Computed values

HISS predicts that Al on Si's site with added H near the interface of nitrided SiO2 on the polar faces of 4H-SiC (0.5 Å into the 4H-SiC from interface 1, the Si face, (0001), of 4H-SiC against nitrided SiO2) (remark: one site in one model; its depth differs with its charge; not checked against measurements) has an energy released on binding a free H atom, with the defect in charge state 0 both before and after of 4.69 eV, an energy released on capture of an isolated hydrogen atom from vacuum (EF − EV = 0 in 4H-SiC) of 4.69 eV and a binding energy relative to an isolated H atom with the Fermi level at midgap of 4H-SiC (positive = bound) of 3.22 eV.